Simulation summary

Crystal  Space group  Functional  Remark  Result
monoclinic PbBiO(AsO₄)  C2/m  DFT-r2SCAN  -  average volume of lead atoms by Bader partitioning 20.9 Å3; average volume of bismuth atoms by Bader partitioning 19.0 Å3; average volume of arsenic atoms by Bader partitioning 7.7 Å3; average volume of oxygen atoms by Bader partitioning 14.6 Å3
Ba5SnTe6  C2/m  r²SCAN+rVV10  -  average volume of barium atoms by Bader partitioning 29.5 Å3; average volume of tin atoms by Bader partitioning 28.7 Å3; average volume of tellurium atoms by Bader partitioning 53.3 Å3
rhombohedral Mg₄TiTa₃N₈  R-3m  DFT-r2SCAN  metallic, and in good metals electrons carry most of the heat  bulk/shear modulus ratio 1.38; longitudinal elastic wave velocity (v_l) 7.46 km/s; v_t 4.53 km/s; Debye sound velocity v_D 5.01 km/s; T_Debye 687 K; minimum lattice thermal conductivity κ_min 2.0 W m-1 K-1
orthorhombic Sc₃Pd  Cmcm  DFT-r2SCAN  -  average volume of scandium atoms by Bader partitioning 17.7 Å3; average volume of palladium atoms by Bader partitioning 34.6 Å3
tetragonal Mg₅Ga₄Al  P4/mmm  DFT-r2SCAN  metallic, and in good metals electrons carry most of the heat  bulk/shear modulus ratio 1.85; longitudinal elastic wave velocity (v_l) 5.03 km/s; v_t 2.82 km/s; Debye sound velocity v_D 3.14 km/s; T_Debye 353 K; minimum lattice thermal conductivity κ_min 0.85 W m-1 K-1
orthorhombic Cu₅Al  Amm2  DFT-r2SCAN  -  volume 11.9 Å³ per atom
cubic Y₄Ir₇Sn₆  Im-3m  DFT-r2SCAN  -  average volume of yttrium atoms by Bader partitioning 14.3 Å3; average volume of iridium atoms by Bader partitioning 22.7 Å3; average volume of tin atoms by Bader partitioning 19.5 Å3
monoclinic Zr₄Ag  C2/m  DFT-r2SCAN  metallic, and in good metals electrons carry most of the heat  bulk/shear modulus ratio 2.81; longitudinal elastic wave velocity (v_l) 4.51 km/s; v_t 2.22 km/s; Debye sound velocity v_D 2.49 km/s; T_Debye 265 K; minimum lattice thermal conductivity κ_min 0.63 W m-1 K-1
monoclinic Sn₃TeSe₆  P2₁/m  r²SCAN+rVV10  -  average volume of tin atoms by Bader partitioning 22.6 Å3; average volume of tellurium atoms by Bader partitioning 24.0 Å3; average volume of selenium atoms by Bader partitioning 31.3 Å3
NASICON-type Ti₄Sn(PO₄)₆  -  r²SCAN + SOC  -  valence-band spin-splitting energy 0.00 meV; spin-splitting coefficient α_VB 0.00 eV Å; CB spin splitting 0.00 meV; spin-splitting coefficient α_CB 0.00 eV Å
Ba2SrPt9  R-3m  DFT-r2SCAN  -  CIE 1976 lightness 80; CIE a* 1; CIELAB yellow-blue coordinate b* 4; CIE 1976 a,b chroma 5
Y2ZnGa3  Fmmm  DFT-r2SCAN  -  nearest-neighbour bond length d(Zn–Ga) 2.47 Å; nearest-neighbour bond length d(Y–Ga) 3.12 Å